First-principles data

Within r²SCAN+U+rVV10, Na$_{2}$Mn$_{2}$(C$_{2}$O$_{4}$)(SO$_{3}$)$_{2}$·2H$_{2}$O (C2/c, monoclinic) is found to have a mean combined spin moment of each Mn atom and the polarization it induces of 5 Bohr magnetons.
Ba$_{3}$Mn$_{2}$MoO$_{9}$ (P-3m1, trigonal) was studied in DFT-r2SCAN, where its mean combined spin moment of each Mn atom and the polarization it induces equals 3.99 Bohr magnetons.
TlBaFe$_{2}$Cl$_{8}$ (C2/m, monoclinic) was studied in DFT-r2SCAN, where its mean combined spin moment of each Fe atom and the polarization it induces equals 4.49 Bohr magnetons.
Within DFT-r2SCAN, Y$_{2}$MgRu$_{2}$ (Immm, orthorhombic) is found to have a mean combined spin moment of each Ru atom and the polarization it induces of 0.40 Bohr magnetons.